formula & functional & remark & calculated insulator gap [eV] \\
\hline
amorphous Al0.8Zr0.2O1.6 on Ge7Sn & dielectric-dependent PBE0 & a learned potential made the glass; this method failed its lab check & 6.919 \\